DFT results

r2SCAN meta-GGA run on Cu₄Hg₂Ge₂Te₃S₅ (space group Pm) finished: mixing energy relative to Cu₂HgGeS₄ and Cu₂HgGeTe₄ in the Pmn21 structure = 42.63 meV per atom
r2SCAN meta-GGA run on Cu4Hg2Ge2Te7S (space group P1) finished: mixing energy relative to Cu₂HgGeS₄ and Cu₂HgGeTe₄ in the Pmn21 structure = 12.75 meV per atom